monoclinic ZrO2 (P21/c), Ni on Zr's site, net spin 2 μB at charge +2 and 1 μB at charge +1, in a metastable form at charge +1 | DFT-HSE06 (remark: the same atoms are lower as another defect; such energies were too low in their lab check) | vertical photoluminescence energy for electron capture at charge +2 3.84 eV
4H-SiC, B_{Si}-Mg_{Si} associate, kk configuration on Si sites, total magnetic moment 2 μ_B for q = -1 and 1 μ_B for q = -2 | DD-r²SCAN (remark: the spin is unsure; such values missed their lab check) | vertical photoluminescence energy for electron capture at charge -1 1.90 eV | E_abs for electron photoemission to the conduction band from q = -2 (vertical) 2.63 eV | photon energy of vertical emission on hole capture at charge -2, if radiative 0.87 eV | vertical optical transition energy for hole ionization at q = -1 1.60 eV
HfO2 (Pca21, No. 29), Al_{Hf} defect, overall spin moment 2 μB when the defect charge is +1, 1 μB when it is 0 | DD-r²SCAN (remark: the same atoms are lower as another defect; such values missed their lab check) | vertical photoluminescence energy for electron capture at charge +1 4.55 eV | vertical optical transition energy for hole ionization at q = +1 2.32 eV